First-principles data

Formula, Symmetry, Functional, Result
CsInNpSe3, "P21/m, no. 11", r2SCAN+rVV10, mean Bader charge (Cs) 0.80 e; mean Bader charge (In) 0.62 e; mean Bader charge (Np) 1.82 e; mean Bader charge (Se) -1.08 e
YbZrSi2O7, "C2, no. 5", r2SCAN, mean Bader charge (Yb) 1.76 e; mean Bader charge (Zr) 2.68 e; mean Bader charge (Si) 3.33 e; mean Bader charge (O) -1.59 e
Ca6Ag3Zn, "P21/m, no. 11", r2SCAN, mean Bader charge (Ca) 1.25 e; mean Bader charge (Ag) -1.92 e; mean Bader charge (Zn) -1.73 e
AgCoO2, P63/mmc, r2SCAN+U, mean Bader charge (Ag) 0.52 e; mean Bader charge (Co) 1.51 e; mean Bader charge (O) -1.02 e
VFe6Rh, "P4/mmm, no. 123", r2SCAN, mean Bader charge (V) 0.85 e; mean Bader charge (Fe) 0.00 e; mean Bader charge (Rh) -0.84 e
Cs2Ag2PuTe4, "C2/m, no. 12", r2SCAN+rVV10, mean Bader charge (Cs) 0.75 e; mean Bader charge (Ag) 0.10 e; mean Bader charge (Pu) 1.63 e; mean Bader charge (Te) -0.84 e
SrSi(PO4)2, "C2/m, no. 12", r2SCAN, mean Bader charge (Sr) 1.72 e; mean Bader charge (Si) 3.38 e; mean Bader charge (P) 3.91 e; mean Bader charge (O) -1.62 e
LaMgPt2P2, "P-3m1, no. 164", r2SCAN, mean Bader charge (La) 1.68 e; mean Bader charge (Mg) 1.67 e; mean Bader charge (Pt) -1.04 e; mean Bader charge (P) -0.63 e
RbAlBr6, P1, r2SCAN+rVV10, mean Bader charge (Rb) 0.87 e; mean Bader charge (Al) 2.36 e; mean Bader charge (Br) -0.54 e
Ag2ScInSe4, "I-4, no. 82", r2SCAN+rVV10, mean Bader charge (Ag) 0.34 e; mean Bader charge (Sc) 1.76 e; mean Bader charge (In) 1.16 e; mean Bader charge (Se) -0.90 e
Cs4Bi2S5, "Cm, no. 8", r2SCAN+rVV10, mean Bader charge (Cs) 0.80 e; mean Bader charge (Bi) 1.05 e; mean Bader charge (S) -1.06 e
CaMn(PO4)2, C2/m, r2SCAN+U, mean Bader charge (Ca) 1.70 e; mean Bader charge (Mn) 2.13 e; mean Bader charge (P) 3.88 e; mean Bader charge (O) -1.45 e
SrMgF4, I41/a, r2SCAN, mean Bader charge (Sr) 1.73 e; mean Bader charge (Mg) 1.79 e; mean Bader charge (F) -0.88 e
CaAl3, R-3m, r2SCAN, mean Bader charge (Ca) 1.29 e; mean Bader charge (Al) -0.43 e
Ba3Sr12Ca, P4/mmm, r2SCAN, mean Bader charge (Ba) 0.47 e; mean Bader charge (Sr) -0.01 e; mean Bader charge (Ca) -1.29 e
NiRu2Ga3, "P4/mmm, no. 123", r2SCAN, mean Bader charge (Ni) -0.27 e; mean Bader charge (Ru) -0.62 e; mean Bader charge (Ga) 0.50 e